DFT results

Crystal; Theory; Remark; Minimum energy thermochemically required for the reaction at 0 K [eV]
electron-impact fragmentation of IrOF2 gas into the cation IrF2⁺ and the atomic anion O⁻; r²SCAN-D4//ωB97X-D3(BJ); not checked against measurements; 13.47